When TiPt6Ge6 in P6/mmm, No. 191 is calculated with r²SCAN+rVV10 (remark: doubtful: it includes the strain energy of another functional's geometry), the formation energy is -0.2 eV/atom.

We ran DFT (LDA) on Hf8NiAu3 in P4/mmm, No. 123 (remark: doubtful: it includes the strain energy of another functional's geometry) and found that its formation energy is -0.4 eV/atom.

We ran MS2 on Y4GaScN6 in C2/m, No. 12 (remark: doubtful: it includes the strain energy of another functional's geometry) and found that its formation energy is -1.5 eV/atom.

We ran r²SCAN-L on BaRh3Ge2 in P6/mmm, No. 191 (remark: doubtful: it includes the strain energy of another functional's geometry) and found that its formation energy is -0.7 eV/atom.

We ran DFT (r2SCAN) on Y6GeTe3Se2 in C2/m, No. 12 and found that its formation energy is -1.7 eV/atom.

We ran DFT-PBEsol on In6N2P3As in Cm, No. 8 and found that its formation energy is 0.0 eV/atom.

We ran DFT (r2SCAN) on Ge3Sn4 in R3c and found that its formation energy is 0.3 eV/atom.

We ran PET-OMat-S (machine-learned potential) on MgPb3Se2Te2 in R3m, No. 160 and found that its formation energy is -0.6 eV/atom.